harmonic transition-state theory on rev-vdW-DF2 predicts that the reaction CF3CHO* → CF3CO* + H* on Ru(0001) (remark: this method missed its lab check on barriers) has a log10 of the forward rate constant in s⁻¹ (200 °C) of 12.1, a log10 of the forward rate constant in s⁻¹ (300 °C) of 12.4, a log10 of the forward rate constant in s⁻¹ (400 °C) of 12.6, a log10 of the backward rate constant in s⁻¹ (300 °C, per site at unit coverages) of 7.7 and a log10 of the reaction probability per collision from the gas (300 °C) of 0.0.